DFT results

ordered PbS₀.₇₅Se₀.₂₅ in Amm2 by DFT-LDA → reciprocal of the direction-averaged inverse hole effective mass 0.182 mₑ